compound	space group	method	remark	result
IrP3O9	P-1, no. 2	DFT-HSE06	-	HSE06 Fermi surface complexity factor for electrons 1.1; effective mass m* of electrons along the axis of smallest mass from the HSE06 hybrid functional 2.01 m₀; largest principal electron effective mass (HSE06) 4.80 m₀; smallest HSE06-calculated vertical energy difference between the electron band and the next band near the CB edge 0.11 eV; assured electron complexity factor (HSE06) 0.9; assured electron density-of-states effective mass (HSE06) 2.09 m₀
zinc gallate spinel	-	DFT-HSE06	-	HSE06 Fermi surface complexity factor for electrons 1; effective mass m* of electrons along the axis of smallest mass from the HSE06 hybrid functional 0.28 m₀; largest principal electron effective mass (HSE06) 0.28 m₀; assured electron complexity factor (HSE06) 1; assured electron density-of-states effective mass (HSE06) 0.28 m₀; smallest vertical energy difference, up to 5 eV, between the electron band and the next band near the conduction band edge in HSE06 3.57 eV
Ca2BiO6As	Cmc21, no. 36	DFT-HSE06	-	HSE06 Fermi surface complexity factor for electrons 1.9; effective mass m* of electrons along the axis of smallest mass from the HSE06 hybrid functional 0.50 m₀; largest principal electron effective mass (HSE06) 4.72 m₀; smallest HSE06-calculated vertical energy difference between the electron band and the next band near the CB edge 0.86 eV; assured electron complexity factor (HSE06) 1.9; assured electron density-of-states effective mass (HSE06) 1.61 m₀
Ca5Si2N6	C2/m, no. 12	DFT-HSE06	-	HSE06 Fermi surface complexity factor for electrons 2.6; effective mass m* of electrons along the axis of smallest mass from the HSE06 hybrid functional 0.39 m₀; largest principal electron effective mass (HSE06) 6.13 m₀; smallest HSE06-calculated vertical energy difference between the electron band and the next band near the CB edge 0.10 eV; assured electron complexity factor (HSE06) 1; assured electron density-of-states effective mass (HSE06) 0.60 m₀
NbBi3O7	C2221, no. 20	DFT-HSE06	-	HSE06 Fermi surface complexity factor for electrons 0.9; effective mass m* of electrons along the axis of smallest mass from the HSE06 hybrid functional 0.77 m₀; largest principal electron effective mass (HSE06) 0.87 m₀; smallest HSE06-calculated vertical energy difference between the electron band and the next band near the CB edge 0.17 eV; assured electron complexity factor (HSE06) 0.8; assured electron density-of-states effective mass (HSE06) 0.66 m₀
spinel cadmium aluminate	Fd-3m, no. 227	DFT-HSE06	-	HSE06 Fermi surface complexity factor for electrons 1; effective mass m* of electrons along the axis of smallest mass from the HSE06 hybrid functional 0.35 m₀; largest principal electron effective mass (HSE06) 0.35 m₀; assured electron complexity factor (HSE06) 1; assured electron density-of-states effective mass (HSE06) 0.34 m₀; smallest vertical energy difference, up to 5 eV, between the electron band and the next band near the conduction band edge in HSE06 4.09 eV
TaCuO3	C2/m, no. 12	DFT-HSE06	-	HSE06 Fermi surface complexity factor for electrons 2.7; effective mass m* of electrons along the axis of smallest mass from the HSE06 hybrid functional 2.14 m₀; largest principal electron effective mass (HSE06) 47.97 m₀; smallest HSE06-calculated vertical energy difference between the electron band and the next band near the CB edge 0.43 eV; assured electron complexity factor (HSE06) 2.3; assured electron density-of-states effective mass (HSE06) 6.14 m₀
AgLa4O7	C2/m, no. 12	DFT-HSE06	without spin-orbit coupling	HSE06 Fermi surface complexity factor for electrons 6.6; effective mass m* of electrons along the axis of smallest mass from the HSE06 hybrid functional 0.37 m₀; smallest HSE06-calculated vertical energy difference between the electron band and the next band near the CB edge 2.17 eV; assured electron complexity factor (HSE06) 4.6; assured electron density-of-states effective mass (HSE06) 2.62 m₀; smallest vertical energy difference, up to 5 eV, between the electron band and the next band near the conduction band edge in HSE06 2.17 eV
SrUO4	R-3m	DFT-HSE06	-	HSE06 Fermi surface complexity factor for electrons 3.3; effective mass m* of electrons along the axis of smallest mass from the HSE06 hybrid functional 4.71 m₀; smallest HSE06-calculated vertical energy difference between the electron band and the next band near the CB edge 0.30 eV; assured electron complexity factor (HSE06) 3.3; assured electron density-of-states effective mass (HSE06) 10.49 m₀; smallest vertical energy difference, up to 5 eV, between the electron band and the next band near the conduction band edge in HSE06 0.30 eV
Nd4Sr3O9	Cc, no. 9	DFT-HSE06	without spin-orbit coupling	HSE06 Fermi surface complexity factor for electrons 1.2; effective mass m* of electrons along the axis of smallest mass from the HSE06 hybrid functional 1.28 m₀; largest principal electron effective mass (HSE06) 2.31 m₀; smallest HSE06-calculated vertical energy difference between the electron band and the next band near the CB edge 0.04 eV; assured electron complexity factor (HSE06) 1.2; assured electron density-of-states effective mass (HSE06) 1.95 m₀
Zn3Mo2O9	P21/m	DFT-HSE06	-	HSE06 Fermi surface complexity factor for electrons 0.8; effective mass m* of electrons along the axis of smallest mass from the HSE06 hybrid functional 3.07 m₀; largest principal electron effective mass (HSE06) 11.71 m₀; smallest HSE06-calculated vertical energy difference between the electron band and the next band near the CB edge 0.08 eV; assured electron complexity factor (HSE06) 0.8; assured electron density-of-states effective mass (HSE06) 3.51 m₀
Sr2ZnMoO6	I4/m	DFT-HSE06	-	HSE06 Fermi surface complexity factor for electrons 2.4; effective mass m* of electrons along the axis of smallest mass from the HSE06 hybrid functional 1.27 m₀; largest principal electron effective mass (HSE06) 2.22 m₀; smallest HSE06-calculated vertical energy difference between the electron band and the next band near the CB edge 0.52 eV; assured electron complexity factor (HSE06) 2.4; assured electron density-of-states effective mass (HSE06) 3.17 m₀
Bi4O7	P-1, no. 2	DFT-HSE06	-	HSE06 Fermi surface complexity factor for electrons 1.5; effective mass m* of electrons along the axis of smallest mass from the HSE06 hybrid functional 0.64 m₀; largest principal electron effective mass (HSE06) 2.88 m₀; smallest HSE06-calculated vertical energy difference between the electron band and the next band near the CB edge 1.01 eV; assured electron complexity factor (HSE06) 1.5; assured electron density-of-states effective mass (HSE06) 1.48 m₀
Ga4CaO7	C2/c, no. 15	DFT-HSE06	-	HSE06 Fermi surface complexity factor for electrons 1; effective mass m* of electrons along the axis of smallest mass from the HSE06 hybrid functional 0.37 m₀; largest principal electron effective mass (HSE06) 0.39 m₀; smallest HSE06-calculated vertical energy difference between the electron band and the next band near the CB edge 2.85 eV; assured electron complexity factor (HSE06) 1; assured electron density-of-states effective mass (HSE06) 0.38 m₀
LaP3O9 (lanthanum metaphosphate)	C2221, no. 20	DFT-HSE06	-	HSE06 Fermi surface complexity factor for electrons 1; effective mass m* of electrons along the axis of smallest mass from the HSE06 hybrid functional 0.54 m₀; largest principal electron effective mass (HSE06) 0.63 m₀; smallest HSE06-calculated vertical energy difference between the electron band and the next band near the CB edge 0.33 eV; assured electron complexity factor (HSE06) 1; assured electron density-of-states effective mass (HSE06) 0.57 m₀
sillenite-type Bi12GeO20	-	DFT-HSE06	-	HSE06 Fermi surface complexity factor for electrons 2.4; effective mass m* of electrons along the axis of smallest mass from the HSE06 hybrid functional 0.94 m₀; largest principal electron effective mass (HSE06) 0.94 m₀; smallest HSE06-calculated vertical energy difference between the electron band and the next band near the CB edge 0.00 eV; assured electron complexity factor (HSE06) 2.4; assured electron density-of-states effective mass (HSE06) 1.68 m₀